DFT results

formula; symmetry; case; theory; remark; electron effective mass [m₀]
ZnSiO3; No. 51; -; SOGGA; -; 0.39
Rb2MgHgF6; Fm-3m; -; TASK; -; 0.88
triclinic V2Mg2O7; -; ε_[010] = +0.5%, uniaxial; HISS; doubtful: the cell isn't fully relaxed; 4.64
Ga7InSe5S3; No. 156; pressure: 3 GPa; GLLB-SC; -; 0.51
CS2; No. 136; -; rev-vdW-DF2; doubtful; 1.11
GaYS3; No. 62; -; PBEsol; doubtful; 0.61
SnMgS2; No. 129; -; r2SCAN; -; 1.21
MoCs3O3H3; No. 146; with the lattice vectors of Cs3MoO3F3; PBEsol; -; 1.07